DFT results

[r²SCAN] Mg3RhCu2 (P4/mmm): density of states at the Fermi level = 0.31 per eV per atom
[r²SCAN] MgZr3Ir4 (R-3m): imaginary part of the interband dielectric function at 0.5 eV = 54, imaginary part of the interband dielectric function at 0.75 eV = 27, imaginary part of the interband dielectric function at 1 eV = 21, imaginary part of the interband dielectric function at 1.25 eV = 19, imaginary part of the interband dielectric function at 1.5 eV = 18, imaginary part of the interband dielectric function at 2 eV = 13